Q: What does ωB97M-V with measured sublimation enthalpies give for the reaction MoCp(CO)2(NO)(g) + 3 H2O(g) → Mo(s) + HCN(g) + 6 CO(g) + 5 H2(g) (remark: this method missed its lab check)?
A: The ΔrH(298 K) is 3.69 eV.

Task: estimate the HSE06 (partly with r2SCAN force constants) + T-matrix and Boltzmann transport result for Si on In's site in ZnInGaO4 in R3m (ordered model, charge +1, no free-carrier scattering, averaged over directions) (remark: the same calculation in r2SCAN missed its lab check on dopants that give free carriers; the defect's scattering is probably a little low; the real, disordered material conducts heat much less well).
Answer: lattice thermal conductivity (LTC) with 1 × 10^17 defects/cm^3 at room temperature 25.4 W/(m K), κph (T = 300 K, n_def = 1 × 10¹⁸ cm⁻³) 25.4 W/(m K), lattice thermal conductivity at room temperature for a defect concentration of 1 × 10¹⁹ cm⁻³ 25.0 W/(m K), lattice thermal conductivity at room temperature for a defect concentration of 1 × 10²⁰ cm⁻³ 22.4 W/(m K) and lattice thermal conductivity at room temperature for a defect concentration of 1 × 10²¹ cm⁻³ 14.3 W/(m K)

Q: What does BEEF-vdW on rev-vdW-DF2 geometries give for an ordered monolayer of the aminosilane C15H35NSi (O-H* + R-SiMe2(NMe2) → O-SiMe2R* + HNMe2, R = undecyl) on α-quartz SiO2(0001) with 9.7 geminal silanols per nm² (2.44 molecules per nm², 2 per cell) (remark: this kind of calculation missed its lab check; such changes were mostly too negative)?
A: The ΔWF upon coating (vacuum-level offset, band bending not included) is -0.65 eV.

Q: What does HSE06-D3(BJ)//r2SCAN+rVV10 give for the reaction [C6H6N]* + Hf(OtBu)4 → OtBu* + [C6H6N]Hf(OtBu)3 (Hf(OtBu)4 = tetrakis(tert-butoxo)hafnium) at a full inhibitor layer of aniline (bound by aniline + OH* → C6H6N* + H2O; 4.2 per nm²), less one molecule per cell, on a-HfO₂ (6.7 OH/nm²) (1.19 nm² supercell) (remark: not checked against measurements; one patch of a glass that a learned potential made)?
A: The adsorbed-product state energy with respect to the isolated reactants is 0.83 eV and the ΔE, separated reactants → separated products is 0.25 eV.

Task: estimate the transition-state theory on r2SCAN+rVV10 result for a single Rh adatom on one layer of pseudomorphic Rh on Ir(111) (remark: not checked against measurements; the program warned about an electronic state; functionals disagree on its spin; the added element's arrangement is assumed; only a scale, as the barrier is under 3 kT).
Answer: rate constant k_hop(400 °C) per path, easiest direction 1.3e+11 s⁻¹

Q: What does r2SCAN-D4//PBE0-D3(BJ) give for the gas-phase reaction ScCp3 + H2O → ScCp2(OH) + CpH (remark: not checked against measurements)?
A: The ΔH_298K for the reaction is -37.8 kJ mol⁻¹.

Q: What does r²SCAN give for the carbon-carbon pair (C_O–C_O) in monoclinic ZrO₂ (minimum-energy configuration at every charge state) (remark: not checked against measurements)?
A: The relaxation volume in charge state +2 with the Fermi level at the valence band maximum is 2.7 Å³, the relaxation volume (charge state +2, electron reservoir at the CBM) is 2.9 Å³, the ∂E^f/∂ε_biax, (001) plane, tensile ε > 0, q = +2, EF = VBM is -66 meV/% and the dE^f/dε under [100] uniaxial tension, charge state +2, EF = EV is -3 meV/%.

Q: What does PBE0-D3(BJ)//ωB97X-D3(BJ) give for gaseous OsF (name: osmium monofluoride) (remark: not checked against measurements)?
A: The vertical electron detachment energy of the anion is 2.03 eV.

Q: What does RPBE//r2SCAN+rVV10 give for the reaction GeH3SiH3(g) → GeH3* + SiH3* (dissociative adsorption; the two halves go to opposite ends of two neighbouring dimers) at whichever two nearby dimer atoms give the lowest path (bare Si and bare Si) on clean silicon (001) surface with a 2×1 reconstruction (2.36 nm² surface cell) (remark: not checked against measurements)?
A: The adsorption energy of the reactant before it reacts (negative values mean binding) is 0.06 eV and the reaction energy relative to the separated reactants, product at the best site found is -1.76 eV.

Task: estimate the rev-vdW-DF2 result for N₂H₄ on O-precovered Ru(0001) (9.8 O/nm²) (surface cell area 1.02 nm²) (remark: this method missed its lab check on clean surfaces).
Answer: adsorption energy E_ads (negative = bound) -1.99 eV and coverage-induced change in adsorption energy from the clean surface (positive if weaker) -0.26 eV

Task: estimate the HISS result for the beryllium-vacancy pair (Be_Al–V_Al) in w-AlN (total magnetization (μB): 2 for q = +2, 1 for q = +1) (remark: the same atoms are lower as another defect; such barriers missed their lab check, and real ones can be far lower).
Answer: classical barrier to hole trapping by the defect in charge state +1, from configuration-coordinate curves 0.07 eV and activation barrier for capture of a hole at charge +1, Marcus model 0.07 eV

Q: What does r²SCAN give for a cadmium substitutional on aluminum in α-Al₂O₃ (minimum-energy configuration at every charge state) (remark: not checked against measurements)?
A: The relaxation volume in charge state +1 with the Fermi level at the valence band maximum is 10.9 Å³ and the relaxation volume (charge state +1, electron reservoir at the CBM) is 18.8 Å³.